Simulation summary

Q: What does harmonic transition-state theory on optB88-vdW//rev-vdW-DF2 give for the reaction Rh(acac)(CO)2* → Rh(acac)(CO)* + CO* on Rh(111) precovered with 11.4 Al per nm² (1.57 nm² cell, acac: acetylacetonate) (remark: the same calculation in rev-vdW-DF2 missed its lab check on clean surfaces' barriers; the layer has a lower arrangement that the search missed; the surface itself rearranges; the search may have missed a lower arrangement of the layer; may be too fast, as any rise to the separated fragments isn't counted)?
A: The log10 of the reaction probability per gas-surface collision at 300 °C is 0.0.

Task: estimate the harmonic transition-state theory on optB88-vdW//rev-vdW-DF2 result for loss of an H atom from surface-bound Mo((CH3)3CN)2(N(CH3)2)2, leaving Mo((CH3)3CN)2(CH3NCH2)(N(CH3)2)* and H* on Mo(321) with a 16.2 B/nm² precoverage (slab cell with a surface area of 1.67 nm²) (remark: the same calculation in rev-vdW-DF2 missed its lab check on clean surfaces' barriers; the barrier may be far too high, as the path may not begin at the reactant's lowest pose; only an estimate, as no saddle converged; may be too fast, as any rise to the separated fragments isn't counted).
Answer: log10 of the reaction probability per gas-surface collision at 300 °C 0.0

Q: What does harmonic transition-state theory on optB88-vdW//rev-vdW-DF2 give for the elementary step CH3CH(CH3)OH* → CH3C(CH3)OH* + H* on F-covered Ru(0001) with 11.8 preadsorbed F atoms per nm² (slab cell with a surface area of 1.02 nm²) (remark: the same calculation in rev-vdW-DF2 missed its lab check on clean surfaces' barriers; the barrier may be too high, as the path starts above the reactants' lowest state; the barrier may be too low, as DFT didn't follow the whole path; any barrier to entering the layer is left out; may be too fast, as any rise to the separated fragments isn't counted)?
A: The common logarithm of the reaction probability per surface collision from the gas phase at 300 °C, layer blocking not included is -1.7.

Task: estimate the harmonic transition-state theory on RPBE//rev-vdW-DF2 result for Si3H8* → SiH3SiHSiH3* + H* over Si-terminated tetragonal MoSi2(112) in the presence of 2.4 (CH3)3CN per nm² (slab cell with a surface area of 1.65 nm²) (remark: the barrier may be too low, as DFT didn't follow the whole path).
Answer: common logarithm of the reaction probability per surface collision from the gas phase at 300 °C, layer blocking not included -17.0

Task: estimate the harmonic transition-state theory on RPBE//rev-vdW-DF2 result for the reaction Ir(cod)(Cp)* → Ir(cod)* + (Cp)* on Ir(111) precovered with 5.6 CO per nm² (1.61 nm² cell, cod: 1,5-cyclooctadiene) (remark: the path may rise further; any barrier to entering the layer is left out; only an estimate, as no saddle converged; may be too fast, as any rise to the separated fragments isn't counted).
Answer: common logarithm of the reaction probability per surface collision from the gas phase at 300 °C, layer blocking not included -20.8